Formula  System  Functional  Remark  Result
H-terminated Ge(111)  reaction GeH3SiH3(g) + H* → SiH3* + GeH4(g) (exchange with a surface group; the two bonds swap partners) at a surface Ge atom, 1.25 nm² slab cell  ωB97M-V//r2SCAN+rVV10 with a CCSD(T) cluster correction  not checked against measurements  activation barrier (from the adsorbed state) 2.49 eV; transition-state energy (relative to the separated reactants) 2.22 eV; reverse barrier (from the adsorbed products) 2.73 eV; overall barrier (largest rise from any state to a later one, desorption included) 2.49 eV
β-Si3N4(0001) slab capped with 6.0 NH2/nm² and 6.0 NH/nm²  etch step (*N)2(*NH)Hf(NH2) + HF(g) → (*N)2(*NH)HfF + NH3(g) (HF replacing NH2; Hf in place of the reacting Si atom; the site also has a dative bond to *NH), periodic slab with a lateral area of 1.50 nm²  r2SCAN+rVV10  this method missed its lab check on barriers; a higher saddle may lie on the way; the saddle covers only a later part of the step; the saddle may be that of another motion  activation barrier (from the start of the path) 0.27 eV; transition-state energy (relative to the separated reactants) -1.66 eV; overall barrier (largest rise from any state to a later one, desorption included) 0.55 eV
α-cristobalite SiO2(101) with 4.9 single silanols per nm²  reaction Ta-O-H* + SiH3(NiPr2) → Ta-O-SiH3* + HNiPr2 (next cycle's ligand exchange; following O-H* + TaCl5 → O-TaCl4* + HCl and then O-TaCl4* + H2O → O-TaCl3(OH)* + HCl and then O-TaCl3(OH)* + H2O → O-TaCl2(OH)2* + HCl and then O-TaCl2(OH)2* + H2O → O-TaCl(OH)3* + HCl and then O-TaCl(OH)3* + H2O → O-Ta(OH)4* + HCl; the grafted Ta is bonded to one O and one OH of the surface), 1.63 nm² cell  HSE06-D3(BJ)//r2SCAN+rVV10  r2SCAN+rVV10 missed its lab check on barriers; a barrierless path may exist; a higher saddle may lie on the way; the saddle covers only a later part of the step  activation barrier (from the start of the path) 0.05 eV; transition-state energy (relative to the separated reactants) -1.03 eV; overall barrier (largest rise from any state to a later one, desorption included) 0.56 eV
Si0.5Ge0.5(100)(2×1) with one Cl per dimer atom  etch step Cl(g) → Cl (on its neighbour Si), with none of the surface's bonds parted (the first reaction of Cl• near the Ge-Si back bond of (*Si)2(*SiCl)GeCl), near the site: one Si atom starts bonded to Si at 2.35, Ge at 2.38, Ge at 2.40, Ge at 2.40 Å, 1.22 nm² cell  RPBE//r2SCAN+rVV10  r2SCAN+rVV10 missed its lab check on barriers; another bond may react more easily; its electronic state is in doubt; one random arrangement of the alloy; semilocal DFT tends to lower or remove radicals' barriers; the etchant has already bound at the start; the saddle may be that of another motion  activation barrier (from the start of the path) -0.01 eV
H-terminated Si(111)  reaction CH3(g) + H* → CH4(g) (abstraction by a radical) at a surface Si atom, 1.15 nm² slab cell  HSE06-D3(BJ)//r2SCAN+rVV10  r2SCAN+rVV10 missed its lab check on barriers  activation barrier (from the adsorbed state) 0.06 eV; transition-state energy (relative to the separated reactants) -0.07 eV; reverse barrier (from the adsorbed products) 1.38 eV; overall barrier (largest rise from any state to a later one, desorption included) 0.13 eV
hydroxylated alpha-Al2O3(0001) (5.1 terminal and 5.1 bridging OH per nm²)  reaction O-H* + SiH3(NiPr2) → O-SiH3* + HNiPr2 (first ligand exchange), 1.37 nm² slab cell  rev-vdW-DF2//r2SCAN+rVV10  r2SCAN+rVV10 missed its lab check on barriers  activation barrier (from the adsorbed state) 0.73 eV; transition-state energy (relative to the separated reactants) 0.11 eV; reverse barrier (from the adsorbed products) 1.36 eV; overall barrier (largest rise from any state to a later one, desorption included) 0.73 eV
otherwise clean GaN(10-10)  reaction Ga(CH3)3(g) + NH2* → NH(Ga(CH3)2)* + CH4(g) (exchange with a surface group; the two bonds swap partners) at a surface Ga atom, a neighbouring N bears H, 1.32 nm² cell  RPBE//r2SCAN+rVV10  not checked against measurements; a higher saddle may lie on the way; the saddle covers only a later part of the step  activation barrier (from the start of the path) 1.52 eV; transition-state energy (relative to the separated reactants) 0.05 eV